Relaxed structures from a DFT study of C on As's site next to Sn on Ga's site in GaAs (F-43m)

They can include metastable forms, forms that only their symmetry keeps from distorting, and reference structures, such as a clean host or a free molecule. Many lattices were held, and may come from another functional. Learned potentials proposed many of the starting structures, and made any amorphous part.

A supercell with the defect (31 As, 1 C, 31 Ga and 1 Sn atoms), relaxed in r2SCAN:
64
Lattice="0 0 -11.3358 11.3362 0 0 0 -11.3362 0" pbc="T T T"
Ga 5.677 -5.677 -11.319
As 1.394 -9.974 -9.992
As 9.974 -1.393 -9.991
As 7.091 -9.918 -9.922
As 4.244 -7.095 -9.926
As 9.916 -7.093 -9.924
As 1.358 -4.272 -9.898
As 7.096 -4.244 -9.926
As 4.272 -1.359 -9.898
Ga 2.804 -11.299 -8.496
Ga 0.002 -8.531 -8.534
Ga 5.667 -8.503 -8.504
Ga 2.85 -5.676 -8.493
Ga 8.504 -5.668 -8.504
Ga 5.677 -2.851 -8.493
Ga 11.299 -2.802 -8.495
Ga 8.53 -0.003 -8.533
As 4.249 -9.918 -7.081
As 9.918 -9.918 -7.09
As 1.408 -7.095 -7.075
As 7.079 -7.079 -7.091
As 4.244 -4.244 -7.074
As 9.918 -4.248 -7.081
As 1.409 -1.408 -7.081
As 7.096 -1.409 -7.074
Ga 11.324 -11.324 -5.654
Ga 8.495 -8.494 -5.675
Ga 5.666 -5.668 -5.666
Ga 2.827 -2.825 -5.651
Ga 2.826 -8.53 -5.643
Ga 0.003 -5.634 -5.64
Ga 8.528 -2.829 -5.642
Ga 5.637 -0.002 -5.64
As 7.08 -9.918 -4.252
As 4.247 -7.094 -4.254
As 9.917 -7.076 -4.253
As 7.088 -4.248 -4.253
As 1.421 -9.964 -4.205
As 1.395 -4.178 -4.196
As 4.178 -1.392 -4.195
As 9.965 -1.423 -4.206
Ga 2.805 -5.676 -2.872
Ga 5.674 -2.803 -2.871
Ga 8.516 -11.324 -2.846
Ga 5.636 -8.531 -2.832
Ga 11.323 -8.513 -2.847
Ga 8.529 -5.634 -2.831
Ga 0.187 -2.598 -2.647
Ga 2.598 -0.185 -2.646
As 4.272 -4.272 -1.476
C 1.35 -1.35 -1.483
As 4.179 -9.974 -1.439
As 9.965 -9.964 -1.413
As 1.409 -7.088 -1.426
As 7.095 -7.095 -1.426
As 9.975 -4.178 -1.439
As 7.089 -1.408 -1.425
Sn 2.632 -2.633 -0.202
Ga 0.186 -0.186 -0.236
Ga 5.675 -11.299 -0.03
Ga 2.826 -8.518 -0.008
Ga 8.527 -8.53 -0.008
Ga 11.298 -5.675 -0.03
Ga 8.519 -2.825 -0.008

A supercell with the defect (31 As, 1 C, 31 Ga and 1 Sn atoms), relaxed in HSE06:
64
Lattice="0 0 -11.3358 11.3362 0 0 0 -11.3362 0" pbc="T T T"
Ga 5.675 -5.674 -11.321
As 1.393 -9.974 -9.994
As 9.974 -1.392 -9.994
As 7.088 -9.918 -9.922
As 4.244 -7.093 -9.926
As 9.916 -7.091 -9.924
As 1.361 -4.265 -9.904
As 7.095 -4.244 -9.926
As 4.265 -1.361 -9.904
Ga 2.802 -11.299 -8.498
Ga 0.002 -8.532 -8.535
Ga 5.668 -8.502 -8.502
Ga 2.849 -5.674 -8.495
Ga 8.503 -5.669 -8.502
Ga 5.675 -2.849 -8.495
Ga 11.299 -2.801 -8.497
Ga 8.532 -0.002 -8.534
As 4.248 -9.918 -7.082
As 9.919 -9.919 -7.09
As 1.407 -7.094 -7.077
As 7.081 -7.081 -7.089
As 4.244 -4.244 -7.075
As 9.918 -4.247 -7.082
As 1.409 -1.409 -7.082
As 7.095 -1.408 -7.076
Ga 11.326 -11.326 -5.653
Ga 8.498 -8.497 -5.672
Ga 5.667 -5.669 -5.666
Ga 2.828 -2.827 -5.652
Ga 2.826 -8.531 -5.643
Ga 0.003 -5.635 -5.64
Ga 8.529 -2.829 -5.641
Ga 5.637 -0.002 -5.639
As 7.081 -9.919 -4.251
As 4.245 -7.092 -4.254
As 9.918 -7.077 -4.252
As 7.088 -4.248 -4.252
As 1.423 -9.967 -4.203
As 1.393 -4.176 -4.196
As 4.176 -1.392 -4.197
As 9.967 -1.425 -4.203
Ga 2.802 -5.673 -2.872
Ga 5.673 -2.801 -2.872
Ga 8.517 -11.327 -2.844
Ga 5.636 -8.532 -2.832
Ga 11.325 -8.515 -2.845
Ga 8.531 -5.635 -2.831
Ga 0.194 -2.597 -2.642
Ga 2.597 -0.193 -2.642
As 4.266 -4.266 -1.474
C 1.357 -1.357 -1.477
As 4.176 -9.974 -1.441
As 9.967 -9.967 -1.411
As 1.409 -7.087 -1.425
As 7.094 -7.094 -1.427
As 9.974 -4.176 -1.441
As 7.087 -1.409 -1.424
Sn 2.632 -2.632 -0.203
Ga 0.193 -0.192 -0.238
Ga 5.672 -11.299 -0.031
Ga 2.827 -8.517 -0.007
Ga 8.528 -8.531 -0.007
Ga 11.298 -5.673 -0.031
Ga 8.518 -2.827 -0.006

A supercell with the defect (31 As, 1 C, 31 Ga and 1 Sn atoms), relaxed in PBEsol:
64
Lattice="0 0 -11.3358 11.3362 0 0 0 -11.3362 0" pbc="T T T"
Ga 5.676 -5.675 -11.32
As 1.39 -9.975 -9.997
As 9.976 -1.39 -9.997
As 7.088 -9.918 -9.922
As 4.245 -7.095 -9.925
As 9.916 -7.09 -9.924
As 1.355 -4.272 -9.898
As 7.096 -4.245 -9.925
As 4.271 -1.356 -9.899
Ga 2.801 -11.297 -8.498
Ga 0.002 -8.531 -8.535
Ga 5.669 -8.502 -8.501
Ga 2.85 -5.675 -8.494
Ga 8.503 -5.669 -8.502
Ga 5.676 -2.85 -8.494
Ga 11.297 -2.8 -8.497
Ga 8.532 -0.002 -8.535
As 4.248 -9.918 -7.082
As 9.92 -9.92 -7.089
As 1.407 -7.095 -7.075
As 7.084 -7.084 -7.086
As 4.245 -4.245 -7.074
As 9.918 -4.248 -7.082
As 1.409 -1.409 -7.082
As 7.095 -1.407 -7.075
Ga 11.327 -11.327 -5.652
Ga 8.499 -8.499 -5.671
Ga 5.668 -5.67 -5.667
Ga 2.827 -2.827 -5.652
Ga 2.829 -8.53 -5.643
Ga 0.002 -5.635 -5.638
Ga 8.529 -2.83 -5.641
Ga 5.635 -0.002 -5.638
As 4.246 -7.091 -4.254
As 9.92 -7.082 -4.25
As 7.088 -4.248 -4.252
As 1.426 -9.967 -4.204
As 7.081 -9.92 -4.25
As 1.39 -4.173 -4.194
As 4.173 -1.39 -4.194
As 9.966 -1.427 -4.204
Ga 2.801 -5.673 -2.874
Ga 5.673 -2.8 -2.873
Ga 8.518 -11.327 -2.843
Ga 5.635 -8.531 -2.832
Ga 11.327 -8.517 -2.843
Ga 8.532 -5.635 -2.832
Ga 0.193 -2.592 -2.641
Ga 2.593 -0.192 -2.64
As 4.272 -4.272 -1.479
C 1.348 -1.347 -1.486
As 4.173 -9.975 -1.444
As 9.967 -9.967 -1.408
As 1.408 -7.087 -1.426
As 7.095 -7.095 -1.427
As 9.976 -4.172 -1.444
As 7.088 -1.409 -1.425
Sn 2.628 -2.629 -0.206
Ga 0.194 -0.192 -0.241
Ga 5.672 -11.297 -0.033
Ga 2.827 -8.517 -0.007
Ga 8.527 -8.53 -0.005
Ga 11.296 -5.672 -0.033
Ga 8.518 -2.827 -0.007

A supercell with the defect (31 As, 1 C, 31 Ga and 1 Sn atoms), relaxed in RPBE:
64
Lattice="0 0 -11.3358 11.3362 0 0 0 -11.3362 0" pbc="T T T"
Ga 5.676 -5.675 -11.32
As 1.387 -9.975 -9.998
As 9.975 -1.386 -9.998
As 7.087 -9.918 -9.922
As 4.245 -7.096 -9.925
As 9.916 -7.091 -9.923
As 1.357 -4.272 -9.898
As 7.097 -4.245 -9.925
As 4.271 -1.359 -9.899
Ga 2.799 -11.296 -8.499
Ga 0.003 -8.531 -8.535
Ga 5.669 -8.502 -8.501
Ga 2.85 -5.675 -8.495
Ga 8.503 -5.67 -8.502
Ga 5.676 -2.849 -8.494
Ga 11.296 -2.798 -8.499
Ga 8.531 -0.003 -8.535
As 4.248 -9.918 -7.083
As 9.92 -9.92 -7.089
As 1.407 -7.095 -7.075
As 7.084 -7.084 -7.086
As 4.245 -4.245 -7.073
As 9.918 -4.248 -7.083
As 1.41 -1.409 -7.082
As 7.096 -1.407 -7.074
Ga 11.326 -11.327 -5.652
Ga 8.5 -8.499 -5.67
Ga 5.668 -5.67 -5.666
Ga 2.828 -2.827 -5.653
Ga 2.827 -8.531 -5.643
Ga 0.004 -5.633 -5.639
Ga 8.529 -2.83 -5.641
Ga 5.635 -0.003 -5.639
As 4.246 -7.092 -4.254
As 9.919 -7.077 -4.251
As 7.087 -4.248 -4.252
As 1.429 -9.967 -4.202
As 7.081 -9.92 -4.25
As 1.387 -4.172 -4.195
As 4.172 -1.386 -4.195
As 9.968 -1.431 -4.203
Ga 2.8 -5.672 -2.875
Ga 5.671 -2.798 -2.874
Ga 8.518 -11.327 -2.844
Ga 5.635 -8.531 -2.83
Ga 11.325 -8.516 -2.845
Ga 8.531 -5.634 -2.83
Ga 0.194 -2.595 -2.641
Ga 2.595 -0.193 -2.641
As 4.272 -4.272 -1.477
C 1.352 -1.352 -1.482
As 4.172 -9.975 -1.447
As 9.968 -9.968 -1.405
As 1.408 -7.086 -1.426
As 7.095 -7.095 -1.427
As 9.975 -4.172 -1.447
As 7.088 -1.409 -1.424
Sn 2.633 -2.633 -0.202
Ga 0.193 -0.192 -0.239
Ga 5.671 -11.296 -0.035
Ga 2.826 -8.516 -0.008
Ga 8.527 -8.531 -0.007
Ga 11.295 -5.672 -0.034
Ga 8.518 -2.827 -0.007
